First-principles data

Calculations on Ti2Zr2S7Se [P3m1] with PET-OMat-S+D3(BJ) (machine-learned potential) (remark: without LO-TO splitting) yield an ω_max(Γ) of 364 1/cm.